## orthorhombic SrSnO3 in Pnma, sulfur at the oxygen position (5-fold site), 4.17% S doping
PBEsol results
a-axis lattice constant: 5.821 Å
cell parameter along the b axis: 8.091 Å
lattice parameter c: 5.786 Å
average of the 2 shortest interatomic distances from the doping site: 2.353 Å
change in average atomic volume: 3.004 %

## TiAu2Zn2(001) slab in Cmcm, thickness t = 6.5 Å
BEEF-vdW results
WF: 4.6 eV

## Rh4Cu5 in I4/mmm, neutral interstitial nitrogen atom, 27-atom simulation cell
r2SCAN+rVV10+SOC results
density of states within about 0.4 eV of the Fermi energy: 0.914 states/eV per atom

## PtCu4(001) slab in I4/m, thickness t = 7.4 Å
r²SCAN results
mean nearest-neighbour (NN) spacing: 2.518 Å
vertical distance between the film's topmost and bottommost nuclei: 5.536 Å
smallest interatomic separation: 2.509 Å

## CuZrBr6 in C2, neutral bromine monovacancy (next to 1 Cu), 32-atom simulation cell
rVV10 results
cell spin magnetic moment: 3 μ_B
maximum spin magnetic moment on a single atom: 0.404 μ_B

## ScBiS2, (010) film, about 7 Å thick ({11-20} on the underlying hexagonal axes), with Lu for the outermost Sc
PBEsol results
remark: doubtful
WF: 3.8 eV

## UB2O6 in C2, nanosheet, 2-layer slab
r2SCAN+D4 results
energy of cleavage: 0.4 J/m²

## InGaTe(11-20) slab in P3m1, thickness t = 4.2 Å
r²SCAN results
electron affinity (EA): 3.9 eV

## Zr2Si in I4/mcm, ruthenium at the silicon position, 1/8 substitution
r²SCAN results
density of states within about 0.4 eV of the Fermi energy: 0.707 states/eV per atom

## MgTiZn2(110) slab in Fm-3m, thickness t = 6.7 Å
HSE06 results
calculated band gap: 0.0 eV

## ScRhGe in Pnma, titanium at the scandium position, 1/8 substitution
r²SCAN results
energy of substitution: 0.9 eV

## rhombohedral perovskite LaAlO3, arsenic at the oxygen position, 1/24 substitution
PBEsol results
cell spin magnetic moment: 1 μ_B
maximum spin magnetic moment on a single atom: 0.283 μ_B

## LiInSi2O6 pyroxene
HSE12 results
calculated min. direct gap: 6.374 eV

## LuNbN2 in P63/mmc, neutral niobium monovacancy, 32-atom host supercell, chemical potentials taken from the elemental phases
HSE06 results
remark: doubtful: it includes the strain energy of another functional's geometry
formation energy: 5.8 eV

## HfSe in I41md, (100) surface, 5.3 Å film
r²SCAN results
E_surf: 1.5 J/m²

## Ti3VN4 in Pm-3m
PBEsol+SOC results
magnetic moment per atom: 0.1 μ_B/atom

## Rb2MgClBr3 in Immm, (100) surface, 5.0 Å film
r2SCAN+D3(BJ) results
VBM depth below vacuum: 6.0 eV

## HNiOCl in P63mc
r2SCAN+rVV10 results
average volume per atom: 12 Å³ per atom

## In7AlAs8 in R3m, neutral As vacancy (site 4 of 8), 48-atom cell
LDA results
remark: doubtful
cell spin magnetic moment: 0.315 μ_B
maximum spin magnetic moment on a single atom: 0.052 μ_B

## V2WCr3 in Cmmm
r²SCAN results
a-axis lattice constant: 4.166 Å
cell parameter along the b axis: 12.42 Å
lattice parameter c: 2.943 Å
density ρ: 9.632 g/cm^3
mean nearest-neighbour (NN) spacing: 2.515 Å
smallest interatomic separation: 2.497 Å

## TaWAl6 in Cmmm
HSE06 results
remark: doubtful: it includes the strain energy of another functional's geometry
TaAl3–WAl3 mixing energy (I4/mmm endmembers as reference): -7.397 meV/atom

## La2Ni3Ge(11-20) slab in P-6m2, thickness t = 8.2 Å
r²SCAN results
E_surf: 1.4 J/m²

## Li8N2Te in I41md, phosphorus at the tellurium position, 1/4 substitution
DD-r2SCANH results
remark: doubtful
cell spin magnetic moment: 0.500 μ_B
maximum spin magnetic moment on a single atom: 0.080 μ_B

## W2S3Se in P21/m, nanosheet, 2-layer slab
r2SCAN+D3(BJ) results
energy of cleavage: 0.5 J/m²